DFT results

TASK on r2SCAN geometries gives P6_3mc GaN with a substitutional Se_N concentration of 9.2×10²⁰ cm⁻³ (2.08% of N sites) (periodic array of neutral dopants, at the undoped r2SCAN lattice, no spin-orbit coupling) (remark: not checked against measurements) a computed band gap of the undoped host of 2.979 eV.
LAK on r2SCAN geometries predicts that 3C-SiC (F-43m) with Ga on 0.926% of the C sites (4.5×10²⁰ cm⁻³) (periodic array of neutral dopants, at the undoped r2SCAN lattice, no spin-orbit coupling) (remark: not checked against measurements) has a computed band gap of the undoped host of 2.135 eV.
HSE06 on r2SCAN geometries gives the Ia-3 phase of In₂O₃ with tin incorporated at 3.12% of its indium sites (9.5×10²⁰ dopants per cm³) (periodic array of neutral dopants, site beside 6 O, at the undoped r2SCAN lattice, site symmetry -3, no spin-orbit coupling) (remark: not checked against measurements) a computed band gap of the undoped host of 2.587 eV.
DFT (r2SCAN) gives tin-doped SiGe (F-43m) with a dopant concentration of 2.2×10²⁰ atoms/cm³ (0.926% of the silicon replaced) (ordered alloy, periodic array of neutral dopants, at the undoped r2SCAN lattice, no spin-orbit coupling) (remark: not checked against measurements) a computed band gap of the undoped host of 0.774 eV and a computed gap between the doped cell's filled and empty bands (at the sampled k-points) of 0.760 eV.
HSE06 on r2SCAN geometries predicts that oxygen-doped InP (F-43m) with a dopant concentration of 7.3×10²⁰ atoms/cm³ (3.7% of the phosphorus replaced) (periodic array of neutral dopants, at the undoped r2SCAN+rVV10 lattice, no spin-orbit coupling) (remark: not checked against measurements) has a computed band gap of the undoped host of 1.406 eV.
HSE06 on r2SCAN geometries predicts that oxygen-doped GaAs (F-43m) with a dopant concentration of 8.1×10²⁰ atoms/cm³ (3.7% of the arsenic replaced) (periodic array of neutral dopants, at the undoped r2SCAN lattice, no spin-orbit coupling) (remark: not checked against measurements) has a computed band gap of the undoped host of 1.318 eV.
LAK on r2SCAN geometries gives phosphorus-doped SiGe (F-43m) with a dopant concentration of 3.7×10²⁰ atoms/cm³ (1.56% of the silicon replaced) (ordered alloy, periodic array of neutral dopants, at the undoped r2SCAN lattice, no spin-orbit coupling) (remark: not checked against measurements) a computed band gap of the undoped host of 1.111 eV.
DFT (r2SCAN) gives arsenic-doped germanium (Fd-3m) with a substitutional dopant concentration of 3.4×10²⁰ cm⁻³ (0.781 at.%) (periodic array of neutral dopants, at the undoped r2SCAN lattice, no spin-orbit coupling, conduction band edge taken at L) (remark: not checked against measurements; the band edge that is followed isn't the host's outermost in this method) a computed band gap of the undoped host of 0.448 eV.
DFT (r2SCAN) predicts that 3C-SiC:In (F-43m, [In] = 3.0×10²¹ cm⁻³, 6.25% of Si sites) (periodic array of neutral dopants, at the undoped r2SCAN lattice, no spin-orbit coupling) (remark: not checked against measurements) has a computed band gap of the undoped host of 1.720 eV.
DFT (r2SCAN) gives In2O3 (Ia-3) with W on 6.25% of the In sites (1.9×10²¹ cm⁻³) (periodic array of neutral dopants, site beside 6 O, at the undoped r2SCAN lattice, site symmetry 2, no spin-orbit coupling) (remark: not checked against measurements) a computed band gap of the undoped host of 1.647 eV.
HSE06 on r2SCAN geometries predicts that arsenic-doped 4H-SiC (P6_3mc) containing 3.0×10²¹ cm⁻³ of substitutional As_C (6.25% of that sublattice) (periodic array of neutral dopants, site beside 4 Si (hexagonal), at the undoped r2SCAN lattice, site symmetry 3m, no spin-orbit coupling) (remark: not checked against measurements) has a computed band gap of the undoped host of 3.137 eV.
DFT (r2SCAN) predicts that crystalline InGaZnO₄ (R3m) at a substitutional Se doping level of 3.1×10²¹/cm³ (O-site fraction 6.25%) (crystal with Ga and Zn in separate layers, periodic array of neutral dopants, site beside 1 Ga and 3 Zn, at the undoped r2SCAN lattice, site symmetry 3m, no spin-orbit coupling) (remark: not checked against measurements) has a computed band gap of the undoped host of 1.748 eV.